| formula | space group | functional | result |
|---|---|---|---|
| Cd4SeS3 | P-43m | PBEsol | largest normal-mode wavenumber at the simulation cell's Brillouin-zone center 276.2 cm⁻¹; ΔE_mix vs. F-43m CdS and F-43m CdSe 4.479 meV atom⁻¹ |
| Cu2ICl | P-4m2 | GFN1-xTB (tight binding) | largest normal-mode wavenumber at the simulation cell's Brillouin-zone center 223.1 cm⁻¹ |
| monoclinic CaPb4Te2Se3 | Cm | PET-OMat-S (machine-learned potential) | largest normal-mode wavenumber at the simulation cell's Brillouin-zone center 171.3 cm⁻¹; ΔE_mix vs. I4/m CaPb4Te5 and I4/m CaPb4Se5 17.30 meV atom⁻¹ |
| Zn3CdHg6S2Te8 | Cm | PET-OMat-S (machine-learned potential) | largest normal-mode wavenumber at the simulation cell's Brillouin-zone center 279.3 cm⁻¹ |
| BaSrTiSnO6 | F-43m | r2SCAN | largest normal-mode wavenumber at the simulation cell's Brillouin-zone center 795.6 cm⁻¹ |
| tetragonal Ba4Ag8SnBiAs6 | I-42m | PET-MAD-S 1.6 (machine-learned potential) | largest normal-mode wavenumber at the simulation cell's Brillouin-zone center 185.0 cm⁻¹; ΔE_mix vs. P-4m2 Ba2Ag4BiAs3 and P-4m2 Ba2Ag4SnAs3 -1.042 meV atom⁻¹ |
| orthorhombic tantalum niobium vanadium germanide Ta2NbV3Ge4 | Amm2 | PET-OMAD-S (machine-learned potential) | largest normal-mode wavenumber at the simulation cell's Brillouin-zone center 310.6 cm⁻¹; ΔE_mix vs. P4/mbm TaNb2Ge2 and P4/mbm TaV2Ge2 11.85 meV atom⁻¹ |
| tetragonal ordered InAs0.5Sb0.5 | P-4m2 | PET-MAD-S 1.6 (machine-learned potential) | largest normal-mode wavenumber at the simulation cell's Brillouin-zone center 198.0 cm⁻¹ |
| CaPb2SnTeS3 | Pm | MACE-MPA-0 (machine-learned potential) | largest normal-mode wavenumber at the simulation cell's Brillouin-zone center 214.5 cm⁻¹; ΔE_mix vs. P2/m CaPb2SnTe4 and P2/m CaPb2SnS4 20.25 meV atom⁻¹ |
| tetragonal Pu4SO3F4 | I-42m | SevenNet-l3i5 (machine-learned potential) | largest normal-mode wavenumber at the simulation cell's Brillouin-zone center 403.0 cm⁻¹ |
| monoclinic strontium lead copper oxide Sr3PbCu2O6 | C2 | MACE-MPA-0 (machine-learned potential) | largest normal-mode wavenumber at the simulation cell's Brillouin-zone center 476.8 cm⁻¹ |
| Hf2TaNbCr2N6 | C2 | MACE-MPA-0 (machine-learned potential) | largest normal-mode wavenumber at the simulation cell's Brillouin-zone center 560.1 cm⁻¹; ΔE_mix vs. C2/m HfNbCrN3 and C2/m HfTaCrN3 2.075 meV atom⁻¹ |
| orthorhombic Sr2AlPbBi4 intermetallic | Pmma | MACE-MPA-0 (machine-learned potential) | largest normal-mode wavenumber at the simulation cell's Brillouin-zone center 147.0 cm⁻¹ |
| orthorhombic Ta2Ni3Rh intermetallic | Amm2 | MACE-MPA-0 (machine-learned potential) | largest normal-mode wavenumber at the simulation cell's Brillouin-zone center 204.3 cm⁻¹ |